Calculated properties

According to DFT (LDA), a rutile cell of 8 TiO₂ formula units with 2 Ti replaced with Y and 1 O atom removed (lowest-energy ordering sampled, (001) thin film, biaxial misfit strain of +2%, Imm2 structure, undistorted rutile axes labeled so that a ≤ b, clamped single domain at 0 K) (remark: the same calculation in r2SCAN+rVV10 missed its lab check; undoped rutile TiO2 comes out much too soft) has an average static permittivity ⟨εs⟩ of 34.0, an out-of-plane static dielectric constant of 35.6, a static dielectric tensor component εaa of 33.1, a total (electronic + ionic) dielectric constant along b of 33.2 and a static k value in the c direction of 35.6.